DFT results

Calculations on a chromium diarsenide(110) slab [Cmc2$_1$, #36] (8.8 Å film) with PBEsol (remark: doubtful) yield a surface energy of 1.49 J/m².
With SevenNet-0 (machine-learned potential), we obtain for a VHfO$_4$(001) slab [P2$_1$/c, #14] (9.7 Å film) a surface energy of 0.90 J/m².
Calculations on a Pt$_5$P$_2$(001) slab [C2/c, #15] (3.7 Å film) with r2SCAN+SOC (remark: doubtful: it includes the strain energy of another functional's geometry) yield a surface energy of 1.48 J/m².
Calculations on a NiBaGe(001) slab [Cmce, #64] (7.7 Å film) with optPBE-vdW (remark: doubtful: it includes the strain energy of another functional's geometry) yield a surface energy of 1.03 J/m².
With HSE06, we obtain for an AlAu$_2$Ca(11-20) slab [R-3m, #166] (4.5 Å film) (remark: doubtful: it includes the strain energy of another functional's geometry) a surface energy of 0.86 J/m².
With r2SCAN+rVV10, we obtain for an AlZr$_4$(001) slab [I4/m, #87] (8.5 Å film) (remark: doubtful: it includes the strain energy of another functional's geometry) a surface energy of 1.78 J/m².
With r2SCAN, we obtain for an IrMnTiGe(110) slab [F-43m, #216] (6.3 Å film) (remark: doubtful: it includes the strain energy of another functional's geometry) a surface energy of 1.59 J/m².
Calculations on a Mo$_3$Nb$_2$(110) slab [P4/mmm, #123] (4.5 Å film) with r2SCAN yield a surface energy of 2.82 J/m².
Calculations on a Sn$_3$Rh$_2$IrSc$_3$(10-10) slab [P-62m, #189] (6.4 Å film) with LDA (remark: doubtful: it includes the strain energy of another functional's geometry) yield a surface energy of 1.79 J/m².
With PBEsol, we obtain for the (101) surface of Ti2Co [I4/mmm] (11.3 Å film) a surface energy of 2.44 J/m².
Calculations on the (010) surface of ZnTe [Pmmn] (19.8 Å film) with PET-OMAD-S (machine-learned potential) yield a surface energy of 0.16 J/m². As measured, ZnTe (F-43m) has a surface energy of 0.56 J/m² ((110) face, fracture energy, fracture experiments).
With r2SCAN, we obtain for a Ga$_4$GeSb$_2$Te(100) slab [I-42m, #121] (9.0 Å film) a surface energy of 0.82 J/m².